Calculations on the SnCuAuAg(11-20) surface (space group P3m1) (film thickness 8.4 Å) with DFT-PBEsol (remark: doubtful) yield a density of states within about 0.2 eV of the Fermi level of 0.333 states/eV per atom.
With DFT-r2SCAN, we obtain for In<sub>6</sub>Au<sub>5</sub>Sb<sub>4</sub> (space group P1) a density of states within about 0.4 eV of the Fermi level of 0.361 states/eV per atom.
With r²SCAN+D3(BJ), we obtain for a neutral Pt vacancy (next to 3 Se and 3 Te) in Hf2Pt2Se5Te3 (space group Pm) (24-atom cell) a density of states within about 0.4 eV of the Fermi level of 0.229 states/eV per atom.
Calculations on substitutional Re on the Pd site (Re<sub>Pd</sub>) (site 1 of 2) in D022 Pd<sub>3</sub>Nb (space group I4/mmm) (1 of 27 replaced) with DFT-HSE06 yield a substitution energy of 1.54 eV.
Calculations on the Y<sub>6</sub>PSe<sub>3</sub>S<sub>2</sub>(010) surface (space group C2/m) (film thickness 5.9 Å) with DFT-r2SCAN yield a mean distance to the nearest neighbour of 2.745 Å, a distance between the film's outermost nuclei of 4.250 Å and a shortest distance between two atoms of 2.648 Å.
With DFT-r2SCAN, we obtain for the neutral Se vacancy (V<sub>Se</sub>) (site 2 of 3) in Cd<sub>5</sub>SSe<sub>3</sub>Te (space group Cm) (30-atom supercell, referenced to the pure elements) a formation energy of 3.08 eV.
Calculations on a neutral O interstitial (O<sub>i</sub>) in Cu<sub>3</sub>Ni<sub>2</sub>Ba (space group Cmcm) (24-atom supercell, referenced to the pure elements) with DFT-HSE06 (remark: doubtful: it includes the strain energy of another functional's geometry) yield a formation energy of -2.63 eV.
With r²SCAN+rVV10, we obtain for substitutional Cd on the Au site (Cd<sub>Au</sub>) in AuRbCl<sub>4</sub> (space group C2/c) (1 of 6 replaced) a net spin moment of the cell of 1 μB and a largest spin moment on one atom of 0.191 μB.
Calculations on the Ni<sub>3</sub>Pt<sub>5</sub>Fe<sub>2</sub>(110) surface (space group P4/mmm) (film thickness 7.6 Å) with DFT-HSE06 (remark: doubtful: it includes the strain energy of another functional's geometry) yield a surface energy of 1.91 J/m².
Calculations on the AlPd<sub>2</sub>Pt(101) surface (space group I4/mcm) (film thickness 6.7 Å) with mBEEF yield a work function of 5.06 eV.
Calculations on substitutional Al on the Ga site (Al<sub>Ga</sub>) (site 3 of 3) in Ga<sub>4</sub>AgIr<sub>3</sub>Sr<sub>2</sub> (space group C222) (1 of 12 replaced) with DFT-PBEsol yield a lattice constant a of 6.089 Å, a lattice constant b of 6.102 Å, a lattice constant c of 10.32 Å, a mean distance from the doped site to its 5 nearest neighbours of 2.523 Å and a change in volume per atom of 0.094 %.
With DFT-PBEsol, we obtain for Ru4TaNb3C6 (space group P1) a volume of 11.7 Å³ per atom.
With DFT-PBEsol, we obtain for ReMn<sub>3</sub>Sr<sub>4</sub>Si<sub>4</sub> (space group I-42m) (remark: doubtful: the cell and its end members may not have kept one structure) an energy of mixing from SrMnSi and SrReSi in the P4/nmm structure of -7.263 meV/atom.
With SOGGA, we obtain for Ga<sub>9</sub>Cu<sub>2</sub>Ca<sub>3</sub> (space group C2/m) a density of states within about 0.4 eV of the Fermi level of 0.265 states/eV per atom.
With DFT-r2SCAN, we obtain for Hf5Si3 (space group P63/mcm) a density of states within about 0.4 eV of the Fermi level of 0.447 states/eV per atom.
Calculations on substitutional vanadium on the Cr site (site 1 of 2) in CrMoC<sub>2</sub> (space group P-3m1) (1 of 8 replaced) with DFT-r2SCAN yield a lattice constant a of 5.677 Å, a lattice constant c of 5.454 Å, a mean distance from the doped site to its 6 nearest neighbours of 2.116 Å and a change in volume per atom of 0.570 %.